Simulation summary

According to r²SCAN with spin-orbit coupling, Ca4MgCdSb4 (Cm) has a r2SCAN spin splitting at the valence band maximum of 13 meV, a Rashba parameter at the VBM (r2SCAN) of 0.44 eV Å, a uniaxial share of the spin texture around the valence band maximum, calculated with r2SCAN of 88 %, an overall uniaxial spin fraction at the valence band maximum in r²SCAN of 81 % and a r2SCAN spin splitting at the conduction band minimum of 0.000 meV.